First-principles data

compound; system; functional; remark; energy (enthalpy) relative to AbBcA BaCcB stacking [meV per unit cell]
bilayer of α-In2Se3-type In2S3 (fourfold side up) on α-In2Se3-type In2S3 (fourfold side down) in AbBcA AcBbA stacking; out-of-plane pressure of 1 GPa, stacking labeled bottom to top, anions in uppercase; HSE06-D3(BJ) on r²SCAN+rVV10 geometries; "not checked against measurements; a layer's own planes slip at some shifts, so it may keep its form only by symmetry; sensitive to the layer spacing, which this method didn't relax"; 200.82